With r2SCAN+rVV10, we obtain for a Sb_Sn center in alpha-SnO (P4/nmm) (25% Sb substitution) an electronic density of states near the Fermi level (within about 0.4 eV) of 0.200 states/eV per atom.

Calculations on a Va_O (q = 0) center (next to 1 Nb and 2 V) in Nb1 O4 V1 (P21/c) (periodic cell with 36 atoms) with DFT (PBEsol) yield an electronic density of states near the Fermi level (within about 0.4 eV) of 0.458 states/eV per atom, a spin polarization near the Fermi level of 49.35 %, a total magnetization of the cell of 13.44 μ_B and a largest local spin magnetic moment μ_spin of 1.357 μ_B.

With DFT (PBEsol), we obtain for VCrB4 (Immm) an electronic density of states near the Fermi level (within about 0.4 eV) of 0.487 states/eV per atom, a ħω_p (directional average) of 4.548 eV, a direction-averaged ρλ of 10.12 10⁻¹⁶ Ω m² and an enthalpy of mixing ΔH_mix from the P6/mmm end members VB2 and CrB2 of -6.013 meV per atom.

Calculations on ordered Ta0.5Nb0.5P (Pmm2) with DFT (PBE) yield an electronic density of states near the Fermi level (within about 0.4 eV) of 0.230 states/eV per atom.

Calculations on Nb1 S2 Se2 W1 (P3m1) with PW91 yield an electronic density of states near the Fermi level (within about 0.4 eV) of 0.388 states/eV per atom.

Calculations on a vanadium substitutional on rhenium in Mo1 O6 Re1 (P4/nmm) (1-in-4 replacement) with DFT (PBE) yield an electronic density of states near the Fermi level (within about 0.4 eV) of 0.117 states/eV per atom.

With r2SCAN meta-GGA, we obtain for a neutral Ni vacancy (site 1 of 5) in PdNi7Ge4Si4 (Pm) (32-atom cell) an electronic density of states near the Fermi level (within about 0.4 eV) of 0.296 states/eV per atom.

Calculations on a V_Nb (q = 0) center in Mo1 N2 Nb1 (P-6m2) (periodic cell with 48 atoms) with r2SCAN+D3(BJ) yield an electronic density of states near the Fermi level (within about 0.4 eV) of 0.446 states/eV per atom.

With r2SCAN meta-GGA, we obtain for Ni1 S4 Zn1 (P21/c) an electronic density of states near the Fermi level (within about 0.4 eV) of 0.465 states/eV per atom.

Calculations on a V_La (q = 0) center in La1 Si2 Zn3 (P6/mmm) (periodic cell with 36 atoms) with DFT (PBE) yield an electronic density of states near the Fermi level (within about 0.4 eV) of 0.374 states/eV per atom.

Calculations on Ca1 Cu1 P1 (P63/mmc) with r2SCAN+rVV10 (remark: doubtful: the average over energy may be far from the value at the Fermi level itself, and can even change the other way) yield an electronic density of states near the Fermi level (within about 0.4 eV) of 0.172 states/eV per atom.

With DFT (PBE), we obtain for CsHg2 (Fd-3m) (remark: doubtful) an electronic density of states near the Fermi level (within about 0.4 eV) of 0.732 states/eV per atom.